DFT results

Compound  Space group  Case  Theory  Average F–Si bond length over 2 bonds to the defect F [angstrom]  net μ$_{spin}$ [Bohr magnetons]
4H-SiC  P6$_{3}$mc  F–Sc complex ($\mathrm{F_{i}}$–$\mathrm{Sc_{Si}}$), 4H polytype, charge -2, Cs symmetry  DFT-r2SCAN  1.898  0